Simulation summary

Q: What does r2SCAN+rVV10 give for the (100) CuAu-ordered In0.5Al0.5As surface (terminated by AlAs over InAs, from the bulk band edges)?
A: The electron affinity (EA) is 4.11 eV.

Task: estimate the HSE result for the (101) surface of Zn2OS (I-42d) (ending in half a plane of Zn over S, from the bulk band edges).
Answer: electron affinity (EA) 4.25 eV

Q: What does HSE give for the (001) surface of BaB4O7 (Pnma) (ending in BaB2O3 (out of BaB4O3) over 2 B (out of BaB4O3), 4 O, 4 O, BaB4O3 and BaB4O3, from the bulk band edges)?
A: The electron affinity (EA) is -1.98 eV.

Task: estimate the r2SCAN+rVV10 result for the (010) Bi1 La3 Se6 surface (#36) (terminated by 3 Se over Bi, from the bulk band edges).
Answer: electron affinity (EA) 4.59 eV

Q: What does HSE give for the (110) Cs2 Ge2 Se5 surface (#15) (terminated by Se over Cs, from the bulk band edges)?
A: The electron affinity (EA) is 2.82 eV.

Q: What does r²SCAN give for the (100) β-CuB4O7 surface (terminated by O over B, from the bulk band edges)?
A: The electron affinity (EA) is 7.61 eV.

Q: What does r²SCAN give for the (10-12) surface plane of chloropyromorphite (Pb5(PO4)3Cl) (terminated by O (out of Pb2O) over O (out of Pb2O2), O, half a layer of Pb2P2O2, Pb2O (out of Pb2O2), 2 Pb (out of Pb2O) and O, from the bulk band edges)?
A: The electron affinity (EA) is 2.73 eV.

Q: What does r²SCAN give for the (001) monoclinic NiP2 surface (#15) (terminated by P over Ni, from the bulk band edges)?
A: The electron affinity (EA) is 4.96 eV.

Task: estimate the r2SCAN+U result for the (011) alpha-SrCr2O4 surface (terminated by half a layer of O over Sr, from the bulk band edges).
Answer: electron affinity (EA) 1.41 eV

Task: estimate the HSE result for the (100) F1 H1 Hg1 O1 surface (#19) (terminated by H over O, F and 2 Hg, from the bulk band edges).
Answer: electron affinity (EA) 4.83 eV

Q: What does r²SCAN give for the (11-20) ordered Cd0.8Zn0.2S surface (#160) (terminated by Cd4ZnS5 over Cd4ZnS5, from the bulk band edges)?
A: The electron affinity (EA) is 4.52 eV.

Task: estimate the r2SCAN+rVV10 result for the (110) surface of CsSH (I4/m) (ending in H over Cs2S2, from the bulk band edges).
Answer: electron affinity (EA) 0.73 eV

Task: estimate the HSE result for the (01-11) surface of SrGaGeH (P3m1) (ending in Ga over Sr, from the bulk band edges).
Answer: electron affinity (EA) 3.00 eV

Task: estimate the r2SCAN+U result for the (001) surface of Rb2NaCoF6 (Immm) (ending in F over 2 Rb, from the bulk band edges).
Answer: electron affinity (EA) 4.02 eV

Task: estimate the HSE result for the (01-12) surface of SrGeF6 (R-3) (ending in F over 2 F, from the bulk band edges).
Answer: electron affinity (EA) 2.22 eV

Task: estimate the HSE result for the (210) surface of cubic SrHfO3 (Pm-3m) (ending in half a plane of SrO over HfO2, from the bulk band edges).
Answer: electron affinity (EA) 0.04 eV